Simulation summary

crystal, symmetry, system, theory, remark, heat of formation [eV atom⁻¹]
BaPd4B, "Pnma, #62", -, DFT-LDA, doubtful: it includes the strain energy of another functional's geometry, -0.50
Sr3SiO5, "P4/ncc, #130", -, PBEsol+D3(BJ), doubtful: it includes the strain energy of another functional's geometry, -3.16
Ti3W3Al2C4, "P3m1, #156", -, hybrid DFT (HSE06), -, -0.47
La2PbI2, P-3m1, -, HSE06+D3(BJ), doubtful: it includes the strain energy of another functional's geometry, -1.51
PbCdSn2Se4, C2/m, -, DFT-LDA, doubtful: it includes the strain energy of another functional's geometry, -0.44
Ba2CdSb2, "Ibam, #72", -, SOGGA, doubtful: it includes the strain energy of another functional's geometry, -0.83
Mg3Zr2, "R-3m, #166", -, SevenNet-0 (machine-learned potential), -, 0.05
Sr2RhGa, "R3m, #160", -, vdW-DF-cx, doubtful: it includes the strain energy of another functional's geometry, -0.48
ZnSnBiSb, "Cc, #9", -, AM05, -, 0.13
WRu2Ga, "P4/mmm, #123", -, TM, doubtful: it includes the strain energy of another functional's geometry, -0.24
TaMo2S6, Cm, -, r²SCAN+D3(BJ), -, -1.14
Mo5B2P, "I4/mcm, #140", -, SOGGA11, -, -0.39
HfTiV2Se8, "C2/m, #12", "ultrathin sheet, layer count 1", vdW-DF-cx, doubtful: it includes the strain energy of another functional's geometry, -0.90
CoAuCu4Sn6, "C2/m, #12", -, hybrid DFT (HSE06), doubtful: it includes the strain energy of another functional's geometry, 0.00
FeCo5Al6, "Cmmm, #65", -, WC, doubtful: it includes the strain energy of another functional's geometry, -0.55
Ca2PdPtO6, "P312, #149", -, hybrid DFT (HSE06), -, -1.52
Ni4Co2AuIn3, Pm, -, DFT (r2SCAN), -, 0.06
ordered ScAs0.5Sb0.5, "P4/mmm, #123", -, DFT (PBEsol), -, -1.14
La2AsSe, "I4_1/amd, #141", -, DFT (PBEsol), -, -1.83
W8Ru6CoNi, "Cmmm, #65", -, DFT (r2SCAN), -, 0.09
AuSnBi, "P3m1, #156", -, r²SCAN-L, doubtful: it includes the strain energy of another functional's geometry, 0.02
LaAg4In8, "C2/m, #12", -, hybrid DFT (HSE06), -, -0.21
Ag4In4Se3S5, "P1, #1", -, DFT (r2SCAN), -, -0.56
Ge2Si5C, "Cm, #8", -, DFT (PBEsol), -, 0.28
CaMgLa4Se3S3, "P2/m, #10", -, DFT (PBEsol), -, -1.93
In2MnZr2S6, "C2/m, #12", -, hybrid DFT (HSE06), not the ground state, -1.25
ordered Sn0.5Ge0.5Se2, "P2/m, #10", -, r²SCAN+D3(BJ), -, -0.29
Cd8S6TeSe, Pm, -, DFT (r2SCAN), -, -0.74
K2PtI3Br, "Amm2, #38", -, DFT (PBEsol), -, -1.09
ZrSe2, "P-6m2, #187", -, DFT-LDA, doubtful: it includes the strain energy of another functional's geometry, -1.25
BaCu4P2, "C2/m, #12", -, DFT (r2SCAN), -, -0.49
Sc3Ti3FeBiSb, "P-6, #174", -, DFT (PBEsol), -, -0.48